{"compound": "Mg2Pb5S5Se2", "space_group": "Cm", "system": "neutral Se-on-S antisite (site 4 of 5), 42-atom cell, from the pure elements", "method": "LDA", "remark": "doubtful: it includes the strain energy of another functional's geometry", "defect formation energy [eV]": 0.18}
{"compound": "Zn5HgTe6", "space_group": "P31m, No. 157", "method": "PBEsol", "me* [mₑ]": 0.07}
{"compound": "CaBiO2I", "space_group": "I4mm, No. 107", "system": "(100)-oriented surface, 9.9 Å thick", "method": "r2SCAN+D3(BJ)", "ionization energy [eV]": 4.31}
{"compound": "Ti2CrCo", "space_group": "P4/mmm, No. 123", "method": "PBEsol", "DOS within ~0.4 eV of EF [states/eV per atom]": 0.967}
{"compound": "CaMgIn", "space_group": "Pnma, No. 62", "system": "(001)-oriented surface, 13.1 Å thick", "method": "HSE06", "work function φ [eV]": 3.18}
{"compound": "Ca2Pd2Cu", "space_group": "Fdd2, No. 43", "system": "(100)-oriented surface, 9.6 Å thick", "method": "HSE06", "work function φ [eV]": 3.22}
{"compound": "TiCo2Se3", "space_group": "P21/m", "system": "sheet, 1 layer", "method": "r2SCAN+rVV10", "average distance from each atom to its closest neighbor [Å]": 2.399, "thickness excluding van der Waals radii [Å]": 3.437, "lattice parameter a [Å]": 3.528, "lattice constant b [Å]": 10.59}
{"compound": "AuAl", "space_group": "Pnma, No. 62", "system": "Zn_{Al}, 6.25% Zn doping", "method": "r2SCAN", "lattice parameter a [Å]": 6.236, "lattice constant b [Å]": 3.483, "lattice constant c [Å]": 6.327, "mean distance between the dopant and its 8 nearest neighbours [Å]": 2.737, "relative change in volume per atom [%]": -0.421}